Relaxed structures from a DFT study of these cases:
- N on O's site with added H near the interface of amorphous HfO2 on amorphous InGa3Zn2O8
- N on O's site near the interface of amorphous HfO2 on amorphous InGa3Zn2O8

They can include metastable forms and reference structures, such as a clean host or a free molecule. Learned potentials proposed many of the starting structures, and made any amorphous part.

A periodic cell (Ga30HHf40In10NO159Zn20, charge +3, net moment 1 μB), relaxed in r2SCAN:
261
Lattice="11 0 0 0 11 0 0 0 25.96" pbc="T T T"
O 6.323 8.402 0.039
Ga 0.862 4.841 0.203
O 0.61 1.324 0.392
Ga 1.81 9.352 0.559
O 4.528 5.738 0.729
O 4.301 10.989 0.66
O 0.453 8.117 0.887
O 3.449 8.451 0.899
Zn 4.743 1.902 0.971
O 10.263 5.846 0.976
In 9.742 2.413 1.104
O 7.636 9.979 1.303
Zn 7.231 0.866 1.715
O 1.835 5.511 1.676
O 7.185 5.848 1.698
Zn 7.07 7.915 1.778
In 9.832 9.779 1.813
O 1.085 10.378 1.955
Ga 1.412 1.295 2.138
O 6.216 2.606 2.141
Zn 5.71 4.563 2.078
Ga 4.505 9.771 2.086
O 3.161 2.031 2.183
Ga 0.532 6.769 2.289
O 8.948 7.823 2.322
O 0.582 3.028 2.399
O 9.296 0.797 2.453
Ga 8.903 5.575 2.524
In 3.486 6.76 2.452
O 8.878 3.692 2.55
Zn 2.632 3.842 2.709
O 5.248 8.078 2.844
O 5.801 0.065 2.981
O 1.743 7.855 3.152
O 4.25 4.896 3.374
O 3.383 10.161 3.501
Zn 7.553 2.842 3.648
O 10.585 5.803 3.566
Zn 4.067 1.016 3.704
Ga 1.535 9.659 3.739
Ga 0.172 4.07 3.907
O 10.312 9.608 3.971
O 1.169 0.747 4.074
O 8.165 6.038 4.264
In 10.082 0.766 4.5
In 9.04 7.941 4.496
Ga 6.748 10.642 4.488
O 1.905 4.284 4.57
Ga 5.435 7.875 4.709
O 7.089 8.877 4.708
O 8.021 0.972 4.938
O 3.488 6.905 4.872
O 10.23 2.954 5.028
O 6.604 3.535 5.118
Ga 3.481 5.055 5.164
O 3.68 1.964 5.27
Ga 7.212 5.179 5.534
O 1.624 9.315 5.599
O 5.891 6.42 5.704
O 5.873 0.238 5.995
In 1.9 1.234 6.019
Ga 2.763 8.021 6.127
Zn 5.051 2.893 6.174
O 4.576 8.686 6.355
O 9.714 7.889 6.466
O 10.798 0.302 6.554
Zn 0.011 9.293 6.675
Ga 7.457 1.119 6.771
Ga 10.422 3.374 6.802
O 4.07 4.524 6.847
Ga 4.73 10.378 7.114
O 1.039 2.638 7.315
O 10.527 5.122 7.31
O 7.936 5.181 7.257
O 3.023 0.011 7.401
Zn 5.649 7.207 7.397
O 6.29 2.317 7.59
O 9.061 2.288 7.566
Ga 9.128 6.586 7.619
O 2.028 7.418 7.707
O 8.287 10.737 7.795
Ga 9.917 0.597 8.201
Zn 0.979 5.825 8.212
O 7.379 7.609 8.273
In 7.679 3.618 8.66
O 0.371 9.799 8.665
O 5.74 10.398 8.651
Ga 4.195 4.654 8.774
Ga 7.432 9.399 8.831
O 4.533 6.661 8.875
Ga 2.176 10.325 8.892
Zn 1.755 2.63 9.016
Zn 5.427 1.574 9.181
O 3.767 2.846 9.152
O 10.164 6.889 9.234
Ga 2.84 7.38 9.447
O 5.994 4.62 9.59
O 2.383 5.439 9.579
O 3.434 9.172 9.602
O 1.933 0.762 9.966
O 9.887 0.963 10.035
Ga 10.734 8.668 10.029
O 7.136 2.073 10.089
O 8.933 9.228 10.14
In 6.267 6.66 10.176
O 8.907 4.125 10.406
O 6.435 8.839 10.49
O 1.336 7.8 10.609
Ga 4.869 9.916 10.61
Ga 9.639 5.822 10.665
O 4.83 0.742 10.784
O 1.181 3.121 10.779
Ga 8.306 1.006 11.013
Zn 0.48 0.435 11.14
In 3.264 2.006 11.228
Ga 1.878 4.806 11.399
N 8.054 6.525 11.406
Zn 7.182 3.499 11.524
O 3.569 4.034 11.697
O 0.034 5.299 11.698
Ga 7.92 8.997 11.681
O 4.993 6.744 11.859
O 0.083 9.594 11.857
In 10.295 3.152 12.062
O 7.67 10.755 12.218
H 7.801 6.031 12.263
O 4.641 9.494 12.393
O 8.332 2.16 12.501
Ga 4.721 5.106 12.541
Ga 1.159 8.044 12.499
O 10.963 1.285 12.81
O 2.133 6.323 12.842
O 2.796 0.92 12.93
O 6.3 4.27 12.966
O 7.665 8.049 13.204
Zn 5.682 8.068 13.163
O 1.278 3.692 13.362
O 10.624 7.402 13.415
Zn 10.393 10.424 13.473
Zn 3.481 10.232 13.64
O 9.699 4.244 13.814
Hf 0.295 5.51 13.889
O 2.147 8.648 14.037
Hf 7.406 0.883 14.107
Hf 1.548 1.901 14.131
O 4.317 5.267 14.391
Zn 9.044 7.508 14.582
O 5.715 2.08 14.692
Hf 3.198 6.947 14.719
O 8.92 10.71 14.707
O 4.964 7.976 14.94
Hf 5.778 4.069 15.052
O 0.556 10.844 15.05
O 8.45 2.173 15.347
O 6.137 10.657 15.262
O 1.693 5.687 15.388
O 3.003 2.43 15.511
O 3.32 10.59 15.54
O 7.358 5.124 15.609
O 10.108 5.972 15.632
O 0.353 2.24 15.76
Hf 9.157 4.115 15.826
Hf 9.928 0.872 16.11
Hf 4.597 1.027 16.118
O 7.99 8.005 16.084
Hf 1.579 9.494 16.162
Hf 6.178 8.92 16.431
O 2.723 7.718 16.593
O 0.012 8.135 16.699
O 5.421 3.974 17.025
O 10.965 4.149 17.08
Hf 0.701 6.232 17.092
Hf 1.817 3.007 17.157
O 5.48 7.225 17.54
O 10.144 10.408 17.497
O 5.949 1.237 17.612
O 8.434 4.287 17.727
Hf 9.15 8.527 17.744
Hf 6.853 5.65 17.805
O 3.495 1.901 17.901
O 9.509 1.855 17.886
O 7.498 9.721 17.91
O 4.946 9.76 17.921
O 2.176 10.087 17.913
O 2.2 4.839 18.024
Hf 3.689 8.146 18.42
O 1.036 1.784 18.559
O 8.256 6.874 18.645
Hf 5.273 2.866 18.802
Hf 10.044 3.666 18.91
O 10.77 5.782 18.922
O 1.683 7.516 19.003
Hf 6.417 10.973 19.225
Hf 10.088 0.445 19.252
Hf 2.675 0.523 19.329
O 6.055 4.81 19.424
O 10.155 8.455 19.546
O 3.87 6.48 19.669
O 6.915 2.116 19.801
Hf 1.779 5.606 19.917
O 4.628 0.952 20.001
O 3.269 9.425 20.108
O 8.377 10.825 20.121
O 0.782 10.801 20.188
O 0.727 3.911 20.341
O 8.841 4.555 20.262
O 4.178 3.462 20.431
Hf 9.479 6.518 20.449
O 9.842 2.108 20.473
Hf 0.981 8.787 20.527
O 6.152 9.77 20.937
O 2.352 1.627 21.137
Hf 4.785 5.322 21.189
Hf 7.649 3.244 21.293
O 0.424 6.797 21.287
O 8.061 7.695 21.308
Hf 0.544 2.298 21.553
O 2.716 5.657 21.725
Hf 8.118 9.639 21.793
Hf 4.391 9.059 21.867
O 10.284 9.469 21.949
Hf 4.201 2.016 21.992
O 6.664 4.893 21.993
O 5.317 7.188 22.013
O 2.284 8.461 22.177
O 6.221 2.165 22.509
O 9.158 5.724 22.477
O 4.218 10.973 22.521
O 4.23 3.997 22.897
Hf 7.255 6.677 22.938
O 8.711 2.805 22.96
O 0.481 3.49 23.145
Hf 1.62 6.794 23.093
O 0.426 0.942 23.242
O 7.204 8.713 23.488
O 8.671 10.779 23.483
Hf 10.67 10.157 23.754
Hf 9.658 4.385 23.886
O 3.165 1.728 24.025
O 0.334 8.21 24.005
O 4.309 8.932 24.022
Hf 7.085 2.201 24.395
O 3.105 6.377 24.419
O 0.314 5.8 24.541
O 5.801 5.975 24.464
Hf 3.912 10.871 24.554
O 6.06 0.322 24.663
Hf 1.265 2.181 24.679
O 8.474 6.565 24.739
Hf 4.13 4.485 24.796
O 1.916 10.294 24.959
O 8.037 3.904 25.085
Hf 7.495 9.978 25.095
Hf 4.636 7.456 25.344
O 5.418 3.011 25.399
Hf 10.174 7.352 25.415
O 10.668 3.496 25.544
O 2.329 3.823 25.488
O 9.576 9.426 25.518
Zn 7.194 5.46 25.798
O 8.163 1.238 25.924

A periodic cell (Ga30HHf40In10NO159Zn20, charge +4), relaxed in r2SCAN:
261
Lattice="11 0 0 0 11 0 0 0 25.96" pbc="T T T"
O 6.333 8.375 0.016
Ga 0.874 4.854 0.203
O 0.628 1.355 0.414
Ga 1.818 9.388 0.579
O 4.306 0.015 0.668
O 4.55 5.748 0.733
O 0.438 8.172 0.897
O 3.462 8.475 0.9
Zn 4.763 1.921 0.991
O 10.294 5.882 0.978
In 9.742 2.455 1.115
O 7.681 9.967 1.328
Zn 7.272 0.86 1.716
O 1.86 5.549 1.666
O 7.212 5.898 1.718
Zn 7.11 7.99 1.773
In 9.83 9.8 1.849
O 1.097 10.413 1.988
O 6.247 2.651 2.145
Zn 5.726 4.605 2.072
Ga 4.52 9.808 2.096
Ga 1.424 1.334 2.151
O 3.177 2.068 2.2
Ga 0.556 6.81 2.28
O 0.602 3.075 2.415
In 3.515 6.801 2.446
O 8.968 7.822 2.401
O 9.34 0.847 2.467
O 8.915 3.767 2.573
Ga 8.924 5.664 2.571
Zn 2.64 3.886 2.705
O 5.281 8.125 2.845
O 5.822 0.107 2.976
O 1.771 7.901 3.144
O 4.266 4.93 3.373
O 3.408 10.208 3.523
Zn 7.563 2.924 3.65
O 10.624 5.865 3.58
Zn 4.095 1.064 3.722
Ga 1.562 9.704 3.755
Ga 0.176 4.124 3.911
O 10.29 9.665 4.031
O 1.177 0.805 4.098
O 8.235 6.07 4.36
In 10.094 0.832 4.524
Ga 6.782 10.709 4.484
O 1.915 4.346 4.578
In 9.063 7.985 4.598
Ga 5.48 7.918 4.707
O 7.114 8.949 4.751
O 8.028 1.089 4.899
O 3.543 6.966 4.856
O 10.25 3.051 5.085
Ga 3.501 5.115 5.148
O 6.676 3.61 5.169
O 3.701 2.066 5.258
O 1.603 9.328 5.599
Ga 7.286 5.241 5.658
O 5.94 6.479 5.734
O 5.864 0.377 5.941
In 1.893 1.4 6.004
Ga 2.798 8.084 6.102
Zn 5.068 3.008 6.163
O 4.601 8.779 6.334
O 10.818 0.428 6.62
O 9.711 7.955 6.603
Ga 7.429 1.322 6.699
Zn 0.002 9.395 6.693
Ga 10.429 3.531 6.849
O 4.05 4.606 6.852
Ga 4.713 10.5 7.032
O 3.001 0.089 7.341
O 1.103 2.853 7.29
O 7.973 5.256 7.412
Zn 5.644 7.305 7.396
O 10.562 5.255 7.475
O 6.311 2.478 7.594
O 9.089 2.474 7.647
O 2.143 7.426 7.693
O 8.248 10.919 7.669
Ga 9.157 6.673 7.824
Zn 1.234 5.74 8.042
Ga 9.85 0.765 8.213
O 7.346 7.74 8.305
O 0.47 9.751 8.638
O 5.67 10.588 8.615
Ga 7.384 9.588 8.703
In 7.667 3.665 8.832
Ga 4.24 4.672 8.771
Ga 2.225 10.323 8.832
O 4.59 6.735 8.886
Zn 1.838 2.569 8.961
Zn 5.41 1.586 9.11
O 3.82 2.844 9.132
O 2.498 5.425 9.522
Ga 2.92 7.439 9.453
O 5.985 4.682 9.634
O 9.885 7.021 9.599
O 3.496 9.26 9.656
O 1.993 0.731 9.939
O 8.954 9.578 9.879
O 7.272 1.9 10.03
Ga 10.749 8.698 9.979
O 10.005 1.121 10.059
In 6.311 6.736 10.169
O 6.42 9.005 10.419
O 1.4 7.768 10.559
O 1.274 3.053 10.737
Ga 4.89 10.067 10.68
O 8.735 4.376 10.781
O 4.982 0.962 11
Ga 8.448 0.873 11.072
Zn 0.583 0.344 11.175
In 3.175 1.995 11.272
Ga 1.936 4.796 11.262
Ga 9.657 6.182 11.299
H 7.999 4.308 11.422
Ga 8.044 8.954 11.358
O 0.107 5.095 11.586
Zn 6.288 2.482 11.682
O 3.564 4.001 11.71
N 7.997 7.099 11.742
O 4.954 6.725 11.781
O 0.021 9.504 11.808
In 10.356 3.1 11.954
O 8.103 10.46 12.34
Ga 1.131 7.932 12.43
Ga 4.772 5.072 12.48
O 4.756 9.593 12.453
O 7.95 1.884 12.589
O 10.746 1.194 12.741
O 2.53 0.725 12.805
O 6.215 4.001 12.804
O 2.153 6.223 12.815
O 10.493 7.084 12.962
O 7.484 7.152 13.074
Zn 5.611 8.018 13.102
O 1.224 3.498 13.376
Zn 10.111 10.351 13.382
Zn 3.39 10.127 13.609
O 9.667 4.161 13.704
Hf 0.372 5.335 13.821
O 2.05 8.53 13.995
Hf 7.324 0.745 14.216
Hf 1.388 1.687 14.16
O 4.425 5.239 14.352
O 5.596 1.972 14.694
Zn 8.547 6.656 14.705
Hf 3.195 6.864 14.704
O 4.944 7.916 14.894
O 8.821 10.555 14.854
Hf 5.865 3.977 14.967
O 0.479 10.834 15.036
O 6.003 10.543 15.29
O 8.306 2.051 15.404
O 7.487 5.025 15.4
O 1.732 5.564 15.364
O 2.82 2.234 15.506
O 10.177 5.814 15.528
O 3.223 10.493 15.494
O 0.02 2.304 15.607
Hf 9.324 3.861 15.792
Hf 9.843 0.754 16.142
Hf 4.522 0.912 16.127
O 7.902 7.809 16.101
Hf 1.503 9.444 16.175
Hf 6.138 8.816 16.447
O 2.67 7.657 16.565
O 10.969 8.035 16.658
O 5.518 3.942 16.947
O 0.018 4.091 17.108
Hf 0.732 6.177 17.073
Hf 1.813 2.98 17.159
O 5.443 7.145 17.519
O 10.215 10.325 17.518
O 5.921 1.178 17.584
O 8.484 4.27 17.604
Hf 9.143 8.456 17.702
Hf 6.868 5.602 17.771
O 7.511 9.687 17.837
O 9.469 1.794 17.896
O 3.502 1.901 17.892
O 4.931 9.692 17.923
O 2.163 10.057 17.886
O 2.236 4.799 18.022
Hf 3.658 8.07 18.426
O 1.021 1.714 18.474
O 8.244 6.835 18.647
Hf 5.29 2.838 18.762
Hf 10.032 3.625 18.911
O 10.76 5.75 18.889
O 1.65 7.483 18.962
Hf 6.402 10.928 19.199
Hf 10.075 0.389 19.265
Hf 2.67 0.483 19.321
O 6.068 4.781 19.368
O 10.133 8.421 19.517
O 3.832 6.457 19.681
O 6.909 2.084 19.779
Hf 1.776 5.589 19.919
O 4.623 0.909 19.977
O 3.242 9.399 20.085
O 8.351 10.78 20.095
O 8.808 4.52 20.213
O 0.785 10.771 20.18
O 0.715 3.871 20.295
O 4.217 3.432 20.412
Hf 9.467 6.491 20.424
O 9.853 2.066 20.469
Hf 0.967 8.752 20.509
O 6.134 9.734 20.919
O 2.346 1.622 21.1
Hf 4.755 5.312 21.167
Hf 7.622 3.225 21.289
O 0.416 6.774 21.263
O 8.057 7.673 21.299
Hf 0.542 2.288 21.56
O 2.673 5.573 21.743
Hf 8.095 9.616 21.788
Hf 4.369 9.037 21.86
O 10.268 9.457 21.923
Hf 4.199 1.996 21.976
O 6.646 4.883 21.955
O 5.301 7.167 22.017
O 2.284 8.422 22.148
O 9.144 5.683 22.434
O 6.215 2.143 22.502
O 4.208 10.958 22.508
O 4.245 3.975 22.888
Hf 7.244 6.653 22.922
O 8.694 2.811 22.958
O 0.472 3.484 23.143
Hf 1.628 6.757 23.081
O 0.423 0.933 23.243
O 7.207 8.687 23.488
O 8.656 10.765 23.469
Hf 10.654 10.146 23.731
Hf 9.646 4.392 23.891
O 3.163 1.726 24.004
O 0.351 8.211 23.989
O 4.297 8.932 24.017
Hf 7.09 2.196 24.401
O 3.118 6.363 24.408
O 0.321 5.798 24.53
O 5.814 5.963 24.463
Hf 3.922 10.876 24.552
O 6.071 0.311 24.669
Hf 1.27 2.18 24.68
O 8.512 6.528 24.706
Hf 4.138 4.479 24.782
O 1.929 10.322 24.977
O 8.025 3.91 25.091
Hf 7.5 9.955 25.109
Hf 4.642 7.459 25.338
O 5.417 3.002 25.398
Hf 10.194 7.361 25.401
O 10.671 3.512 25.547
O 2.335 3.824 25.485
O 9.57 9.414 25.491
Zn 7.211 5.485 25.814
O 8.176 1.262 25.927

A periodic cell (Ga30HHf40In10NO159Zn20, charge +4), relaxed in r2SCAN:
261
Lattice="11 0 0 0 11 0 0 0 25.96" pbc="T T T"
O 6.336 8.351 0.01
Ga 0.865 4.835 0.213
O 0.594 1.321 0.39
Ga 1.813 9.34 0.556
O 4.535 5.72 0.724
O 4.298 10.985 0.661
O 0.497 8.066 0.849
O 3.46 8.445 0.897
Zn 4.744 1.895 0.98
O 10.265 5.832 0.978
In 9.71 2.423 1.095
O 7.636 9.949 1.341
Zn 7.234 0.833 1.73
O 1.844 5.504 1.687
O 7.195 5.861 1.691
Zn 7.087 7.947 1.775
In 9.806 9.798 1.818
O 1.061 10.365 1.94
Ga 1.396 1.294 2.132
O 6.22 2.604 2.147
Zn 5.719 4.569 2.082
Ga 4.504 9.767 2.087
O 3.153 2.028 2.184
Ga 0.531 6.764 2.285
O 8.978 7.801 2.323
O 0.583 3.039 2.396
O 9.301 0.825 2.459
Ga 8.907 5.583 2.529
In 3.489 6.762 2.453
O 8.862 3.698 2.555
Zn 2.638 3.842 2.711
O 5.25 8.077 2.845
O 5.785 0.067 2.995
O 1.736 7.859 3.149
O 4.26 4.894 3.379
O 3.367 10.161 3.488
O 10.592 5.8 3.572
Zn 4.049 1.01 3.704
Zn 7.557 2.824 3.665
Ga 1.515 9.663 3.732
Ga 0.188 4.073 3.915
O 10.31 9.618 3.967
O 1.168 0.749 4.061
O 8.164 6.038 4.272
In 10.08 0.777 4.497
In 9.047 7.943 4.496
Ga 6.745 10.646 4.497
O 1.925 4.275 4.575
Ga 5.447 7.874 4.708
O 7.095 8.881 4.708
O 8.016 0.986 4.931
O 3.485 6.913 4.867
O 10.243 2.956 5.029
O 6.617 3.522 5.149
Ga 3.495 5.067 5.175
O 3.679 1.947 5.281
Ga 7.215 5.18 5.547
O 1.633 9.336 5.596
O 5.878 6.41 5.704
O 5.879 0.257 6.004
In 1.888 1.207 6.021
Ga 2.772 8.039 6.123
Zn 5.046 2.885 6.181
O 4.589 8.696 6.355
O 10.793 0.308 6.545
O 9.736 7.892 6.454
Zn 0.02 9.301 6.676
Ga 7.466 1.139 6.772
Ga 10.438 3.377 6.802
O 4.076 4.513 6.857
Ga 4.739 10.387 7.121
O 1.042 2.616 7.325
O 10.536 5.124 7.297
O 7.933 5.197 7.272
O 3.033 0.019 7.407
Zn 5.665 7.22 7.399
O 6.281 2.328 7.614
O 9.059 2.302 7.558
Ga 9.138 6.599 7.61
O 2.05 7.429 7.704
O 8.29 10.76 7.792
Ga 9.926 0.607 8.201
Zn 0.97 5.855 8.217
O 7.396 7.642 8.248
In 7.703 3.626 8.673
O 0.396 9.818 8.655
O 5.743 10.449 8.665
Ga 4.215 4.659 8.787
Ga 7.458 9.42 8.848
O 4.564 6.655 8.888
Ga 2.197 10.328 8.902
Zn 1.783 2.618 9.015
Zn 5.459 1.568 9.202
O 3.801 2.832 9.169
O 10.2 6.89 9.204
Ga 2.863 7.385 9.44
O 6.016 4.612 9.617
O 2.397 5.446 9.568
O 3.465 9.176 9.598
O 1.97 0.76 9.989
O 9.915 1 10.03
Ga 10.743 8.672 10
O 7.168 2.033 10.087
O 8.967 9.29 10.109
In 6.324 6.664 10.169
O 8.891 4.129 10.437
O 6.456 8.863 10.484
O 1.35 7.816 10.598
Ga 4.902 9.92 10.602
Ga 9.616 5.847 10.654
O 4.869 0.759 10.817
O 1.21 3.128 10.773
Ga 8.332 0.925 11.016
Zn 0.493 0.425 11.134
In 3.28 2.029 11.246
N 8.146 6.778 11.334
Ga 1.88 4.826 11.387
Zn 7.191 3.47 11.534
O 3.584 4.07 11.68
O 0.023 5.298 11.677
Ga 7.997 8.825 11.68
O 5.066 6.777 11.878
O 0.083 9.594 11.858
In 10.289 3.146 12.024
H 7.888 6.328 12.214
O 7.774 10.656 12.226
O 4.639 9.518 12.392
O 8.317 2.114 12.491
Ga 4.745 5.133 12.531
Ga 1.146 8.054 12.491
O 10.961 1.289 12.799
O 2.123 6.332 12.829
O 2.815 0.935 12.943
O 6.298 4.254 12.958
Zn 5.703 8.119 13.188
O 1.279 3.694 13.349
O 10.611 7.407 13.422
O 7.637 8.178 13.392
Zn 10.361 10.425 13.462
Zn 3.466 10.236 13.637
O 9.699 4.222 13.804
Hf 0.28 5.507 13.868
O 2.143 8.653 14.03
Hf 7.414 0.834 14.096
Hf 1.533 1.908 14.125
O 4.321 5.279 14.378
Zn 9.023 7.499 14.617
O 5.723 2.067 14.672
Hf 3.18 6.941 14.711
O 8.922 10.687 14.744
O 4.927 7.995 14.943
Hf 5.771 4.056 15.032
O 0.549 10.849 15.044
O 8.45 2.155 15.336
O 6.121 10.648 15.262
O 1.672 5.683 15.373
O 3.001 2.442 15.5
O 3.32 10.593 15.536
O 7.353 5.102 15.604
O 10.082 5.979 15.614
O 0.353 2.242 15.764
Hf 9.148 4.1 15.81
Hf 9.928 0.87 16.118
Hf 4.589 1.044 16.094
O 7.961 7.948 16.14
Hf 1.573 9.499 16.154
Hf 6.161 8.911 16.427
O 2.692 7.705 16.594
O 10.987 8.148 16.685
O 5.416 3.951 17.01
Hf 1.818 3.023 17.149
O 10.955 4.16 17.057
Hf 0.698 6.25 17.081
O 5.465 7.204 17.52
O 10.136 10.416 17.517
O 5.919 1.21 17.613
O 8.438 4.297 17.724
Hf 6.843 5.653 17.792
Hf 9.148 8.539 17.756
O 3.481 1.91 17.896
O 9.5 1.863 17.89
O 7.494 9.734 17.9
O 2.168 10.119 17.895
O 2.181 4.851 18.021
O 4.957 9.711 17.957
Hf 3.671 8.107 18.433
O 1.018 1.825 18.567
O 8.23 6.885 18.664
Hf 5.263 2.862 18.795
Hf 10.053 3.668 18.898
O 10.748 5.791 18.896
O 1.652 7.527 18.986
Hf 6.398 10.958 19.238
Hf 2.65 0.536 19.325
Hf 10.064 0.456 19.267
O 6.039 4.807 19.403
O 10.141 8.458 19.551
O 3.838 6.477 19.677
O 6.901 2.102 19.798
Hf 1.771 5.629 19.921
O 4.607 0.939 20
O 3.235 9.421 20.105
O 8.36 10.818 20.129
O 8.803 4.561 20.234
O 0.766 10.808 20.177
O 0.69 3.937 20.344
O 4.175 3.452 20.425
Hf 9.475 6.527 20.425
O 9.813 2.124 20.488
Hf 0.979 8.794 20.532
O 6.143 9.758 20.956
O 2.332 1.646 21.137
Hf 4.755 5.318 21.172
Hf 7.642 3.224 21.297
O 0.416 6.806 21.273
O 8.068 7.695 21.318
Hf 0.526 2.324 21.562
O 2.681 5.609 21.743
Hf 8.113 9.64 21.813
Hf 4.364 9.05 21.866
O 10.277 9.484 21.948
Hf 4.186 2.008 21.991
O 6.647 4.881 21.967
O 5.311 7.179 22.016
O 2.278 8.442 22.178
O 9.15 5.669 22.411
O 6.213 2.149 22.504
O 4.191 10.963 22.515
O 4.234 3.981 22.895
Hf 7.23 6.656 22.914
O 8.685 2.818 22.985
Hf 1.615 6.764 23.09
O 0.414 0.941 23.239
O 0.461 3.495 23.159
O 7.245 8.677 23.516
O 8.662 10.773 23.503
Hf 10.664 10.154 23.76
Hf 9.624 4.394 23.932
O 3.155 1.722 24.025
O 0.309 8.195 23.987
O 4.304 8.925 24.019
Hf 7.075 2.175 24.404
O 3.109 6.359 24.411
O 0.317 5.791 24.546
O 5.809 5.955 24.455
Hf 3.905 10.865 24.552
O 6.05 0.297 24.656
Hf 1.254 2.178 24.675
O 8.528 6.426 24.672
Hf 4.121 4.47 24.797
O 1.905 10.286 24.956
Hf 7.487 9.962 25.133
O 8.033 3.852 25.154
Hf 4.637 7.447 25.339
O 5.408 2.991 25.4
Hf 10.177 7.345 25.412
O 10.664 3.492 25.55
O 2.324 3.813 25.494
O 9.57 9.399 25.53
Zn 7.175 5.439 25.797
O 8.147 1.202 25.924
